Simulation summary

Within HSE12s+SOC, orthorhombic Nb1 Ta2 W5 in Amm2 (remark: doubtful: it includes the strain energy of another functional's geometry) is found to have an energy relative to the ordered I4/mmm structure of 3.711 meV atom⁻¹.